At the r²SCAN level, NaSiBO₄ [P6₃, #173] (element: Na) shows an Eb of the most loosely bound Na atom of 4.97 eV, a deintercalation potential of the least strongly bound Na atom of 4.97 V, a volume occupied by the most loosely bound sodium atom of -4.2 Å3, a net magnetic moment of the cell with one Na atom removed relative to the pristine cell of 0.99 Bohr magnetons and a V_onset for Na extraction of 4.97 V.